PBEsol gives Nb5Ag in Cmmm an electronic density of states near the Fermi level (within about 0.2 eV) of 0.951 states/eV per atom.
AM05 predicts that YCe₃O in Pm3̄m (at 0.5 GPa) has an electronic density of states near the Fermi level (within about 0.2 eV) of 2.406 states/eV per atom.
optB88-vdW predicts that Ga₂Zn in Fm3̄m (remark: doubtful) has an electronic density of states near the Fermi level (within about 0.2 eV) of 0.353 states/eV per atom and a mean Fermi speed of 13.33 10⁵ m/s.
AM05 gives NiCuSb in P4/nmm (on the lattice of RhNiSb) an electronic density of states near the Fermi level (within about 0.2 eV) of 0.648 states/eV per atom.
AM05 gives PbCdCu₂STe₃ in Cm an electronic density of states near the Fermi level (within about 0.2 eV) of 0.276 states/eV per atom.
MS-PBEl predicts that AuMoZr₂ in Fm3̄m (+2% biaxial strain in the (001) plane) has an electronic density of states near the Fermi level (within about 0.2 eV) of 0.812 states/eV per atom, a mean Fermi speed of 3.931 10⁵ m/s, an E_strain of 8.128 meV atom⁻¹ and a mean in-plane stress (negative in compression) of 3.686 GPa.
mBEEF predicts that Ti₂NiHfSi₄ in Pm has an electronic density of states near the Fermi level (within about 0.2 eV) of 0.526 states/eV per atom.
HSE06 predicts that Co₃Si in P6₃/mmc (+3% biaxial strain in the (10-10) plane) has an electronic density of states near the Fermi level (within about 0.2 eV) of 0.504 states/eV per atom, an E_strain of 28.74 meV atom⁻¹ and a mean in-plane stress (negative in compression) of 14.63 GPa.
HSE06 gives Heusler SnPd₂Hf (+1.6% biaxial strain in the (001) plane, other dimensions held) an electronic density of states near the Fermi level (within about 0.2 eV) of 0.307 states/eV per atom, a mean Fermi speed of 6.288 10⁵ m/s, an E_strain of 8.700 meV atom⁻¹ and a mean in-plane stress (negative in compression) of 4.776 GPa.
SCAN+rVV10 predicts that Ga₂Cu₃ in C2/m has an electronic density of states near the Fermi level (within about 0.2 eV) of 0.253 states/eV per atom.
BEEF-vdW gives MoTaSe₂Te₂ in P3m1 an electronic density of states near the Fermi level (within about 0.2 eV) of 0.494 states/eV per atom.
r2SCAN predicts that Ag₃LiY₂Ba₂ in I4mm has an electronic density of states near the Fermi level (within about 0.2 eV) of 0.882 states/eV per atom.
LDA gives Ga₂Al₃CoNb₃ in P6̄2m (on the lattice of Nb3CoAl3Si2) an electronic density of states near the Fermi level (within about 0.2 eV) of 1.046 states/eV per atom and a largest atomic spin magnetic moment of 0.000 Bohr magnetons.
rVV10 gives Sc₂CH₂ in P3̄m1 an electronic density of states near the Fermi level (within about 0.2 eV) of 0.132 states/eV per atom, an arithmetic mean of the Voigt and Reuss shear moduli of 85.50 GPa, a modulus of elasticity (Hill average) of 206.4 GPa, a C11 of 248.7 GPa, a C12 of 61.56 GPa and a C13 of 59.08 GPa.
r2SCAN predicts that Pd₅Hf in Cmmm (on the lattice of TiPd5) has an electronic density of states near the Fermi level (within about 0.2 eV) of 0.343 states/eV per atom.
r2SCAN predicts that VAl2F4 in I4/mmm (on the lattice of VTl2F4) has an electronic density of states near the Fermi level (within about 0.2 eV) of 0.554 states/eV per atom, a spin polarisation of the electronic states near the Fermi level of 73.98 % and a largest atomic spin magnetic moment of 1.849 Bohr magnetons.
PBEsol predicts that Ta₂SrBaN₂Se₄ in I4mm has an electronic density of states near the Fermi level (within about 0.2 eV) of 0.180 states/eV per atom.
HISS predicts that MnFeB2 in Amm2 (+4.5% biaxial strain in the (001) plane, other dimensions held) has an electronic density of states near the Fermi level (within about 0.2 eV) of 0.248 states/eV per atom, a spin polarisation of the electronic states near the Fermi level of 3.34 %, a largest atomic spin magnetic moment of 3.631 Bohr magnetons, an E_strain of 32.51 meV atom⁻¹ and a mean in-plane stress (negative in compression) of 11.78 GPa.
LDA gives SnSi₆C in P3m1 (at 10 GPa) an electronic density of states near the Fermi level (within about 0.2 eV) of 0.207 states/eV per atom.
HSEsol gives Ga₂La₃ in I4/mmm (+1.5% biaxial strain in the (001) plane) an electronic density of states near the Fermi level (within about 0.2 eV) of 0.989 states/eV per atom, an E_strain of 1.084 meV atom⁻¹ and a mean in-plane stress (negative in compression) of 0.586 GPa.
OFR2 predicts that IrCuIn4 in P4/mmm has an electronic density of states near the Fermi level (within about 0.2 eV) of 0.472 states/eV per atom.
r²SCAN+D3(BJ) predicts that Ti₂SSe₃ in Pm (+3% uniaxial strain along [100], other dimensions held) has an electronic density of states near the Fermi level (within about 0.2 eV) of 0.186 states/eV per atom, an E_strain of 2.184 meV atom⁻¹ and a uniaxial stress (tension positive) of 1.008 GPa.
LDA (VWN) predicts that Ir₃Cr in Pm3̄m has an electronic density of states near the Fermi level (within about 0.2 eV) of 0.753 states/eV per atom, a mean Fermi speed of 5.392 10⁵ m/s, a spin polarisation of the electronic states near the Fermi level of 39.59 % and a largest atomic spin magnetic moment of 1.494 Bohr magnetons.
r2SCAN gives CuW₅ in P4/mmm an electronic density of states near the Fermi level (within about 0.2 eV) of 0.533 states/eV per atom, an isotropically averaged Drude plasma energy of 4.182 eV, a Drude plasma frequency for light polarized in the basal plane of 3.968 eV, a c-axis unscreened plasma energy of 4.580 eV, a (ρλ)_avg over directions of 13.45 10⁻¹⁶ Ω m² and a (ρλ)_ab of 15.18 10⁻¹⁶ Ω m².